First-principles data

With our DFT code and PySCF (periodic CASCI), we obtain for Cs$_{2}$KGaF$_{6}$:Cr3+ (7 GPa) a ²E energy above the ground state of 1.950 eV, a ⁴T_2 absorption of 1.992 eV and an emission photon energy of 1.580 eV.
Calculations on Zn-doped (10^16.6 cm⁻³) InAs alloyed with 47% GaAs and grown at 500 °C with an anion share of 1 with our DFT code (r²SCAN) yield a log10 of the free hole concentration p in cm⁻³ of 16.62, an acceptor level measured from the valence-band edge of 0.0188 eV, a decimal logarithm of the solubility in atoms per cubic centimetre of 19.42 and a supersaturation Δμ of -0.604 eV.
Calculations on LuRuGa (Pnma) with DFT (r2SCAN) yield a net magnetic moment μ of 0.00 μB per atom.
Calculations on SiO$_{2}$ with the STF topology at 325 K and 8 bar (5% Cl$_{2}$ in N$_{2}$, desorption at 0.02 bar) with our DFT code (PBE-D4) yield an uptake difference q$_{ads}$ − q$_{des}$ of 0.861 mmol/g.